## BeGa2SiN4 (space group No. 121)
DFT-PBEsol results
static k value: 9.7

## Zn3HgSSe2Te (space group No. 25)
DFT-PBEsol results
atomic volume: 24.3 Å³ per atom

## RhSn2 (space group No. 225), biaxially strained by +2% in the (001) plane, cell otherwise fixed
N12 results
lowest zone-center optical phonon frequency (negative if imaginary): 131.2 1/cm

## BiSbAs2 (space group No. 160)
HSE06+D3(BJ) results
elastic stiffness coefficient c33: 57.15 GPa
elastic stiffness coefficient c44: 18.20 GPa
isotropic Poisson ratio (VRH): 0.249